{"compound": "TiCrC2", "space_group": "No. 123", "method": "DFT-PBE", "remark": "doubtful", "energy relative to the ordered R-3m structure [meV per atom]": 64.14}
{"compound": "CoNi", "space_group": "No. 227", "method": "DFT (LDA)", "remark": "doubtful: it includes the strain energy of another functional's geometry", "energy relative to the ordered R-3m structure [meV per atom]": -0.693}
{"compound": "PbSnS2", "space_group": "No. 227", "method": "DFT-PBE", "remark": "doubtful: it includes the strain energy of another functional's geometry", "energy relative to the ordered R-3m structure [meV per atom]": -0.021}
{"compound": "AgIn", "space_group": "No. 12", "method": "DFT-PBEsol", "remark": "doubtful", "energy relative to the ordered R-3m structure [meV per atom]": -2.321}
{"compound": "SnGeTe2", "space_group": "P4/mmm", "method": "DFT-r2SCAN", "energy relative to the ordered R-3m structure [meV per atom]": 23.32}
{"compound": "ordered AgCl0.5Br0.5", "space_group": "No. 227", "method": "GFN1-xTB (tight binding)", "energy relative to the ordered R-3m structure [meV per atom]": 0.303}
{"compound": "ordered Ba0.5Sr0.5O", "space_group": "No. 166", "system": "P2/m ordered phase", "method": "DFT-PBEsol", "energy relative to the ordered R-3m structure [meV per atom]": 0.000}
{"compound": "ordered Sc0.5Ga0.5N", "space_group": "No. 123", "method": "PBE0", "remark": "doubtful: it includes the strain energy of another functional's geometry", "energy relative to the ordered R-3m structure [meV per atom]": 59.13}
{"compound": "RhCo", "space_group": "No. 227", "method": "rSCAN", "remark": "doubtful: it includes the strain energy of another functional's geometry", "energy relative to the ordered R-3m structure [meV per atom]": 6.353}
{"compound": "AuAg", "space_group": "No. 74", "method": "EAM (force field)", "energy relative to the ordered R-3m structure [meV per atom]": 6.833}